First-principles data

RbSbV2O6 (No. 121), at 3 GPa by r2SCAN -> magnetic moment 0.20 μB per atom
Ni2BC (No. 2) by r2SCAN -> density of states within about 0.4 eV of the Fermi level 0.428 states/eV per atom
LiLuPdGe (No. 216) by PBEsol -> lowest optical phonon at the zone centre (negative if imaginary) 146.9 cm⁻¹, birefringence (extraordinary less ordinary index) 0.000
PdIn3Bi3 (No. 107) by AM05 (remark: doubtful) -> density of states within about 0.2 eV of the Fermi level 0.472 states/eV per atom